Simulation summary

Task: estimate the LAK on r2SCAN geometries result for an O atom (bonded to 3 In and 1 Ga; 2.34 Å from the defect) at an O vacancy (charge 0; the missing O was bonded to 2 In and 1 Ga; nearest metals Ga at 1.5 Å, In at 2.4 Å, In at 2.5 Å, Zn at 2.9 Å and Ga at 2.9 Å) in amorphous phase of In-Ga-Zn-O with 2:3:1 cation stoichiometry (remark: such values missed their lab check; a learned potential made the glass).
Answer: ¹⁷O QCC (C_Q) -3.32 MHz

Q: What does DD-r2SCAN give for a pair made of oxygen-site nitrogen and a vacant oxygen site (N_O–Va_O) in bixbyite indium oxide (total magnetization (μB): 1 for q = +2, 0 for q = +1, metastable minimum for q = +2) (remark: one charge is never the lowest (negative U); such values missed their lab check)?
A: The E(q = +2, Req of q = +1) − E(q = +2, Req of q = +2) is 0.96 eV, the Huang-Rhys parameter for charge state +2, from the relaxed geometry of charge state +1 is 37, the effective vibrational energy ħΩ of the charge +2 state along the +2/+1 configuration coordinate is 22 meV, the E(q = +1, Req of q = +2) − E(q = +1, Req of q = +1) is 1.23 eV, the Huang-Rhys parameter for charge state +1, from the relaxed geometry of charge state +2 is 35 and the effective vibrational energy ħΩ of the charge +1 state along the +2/+1 configuration coordinate is 31 meV.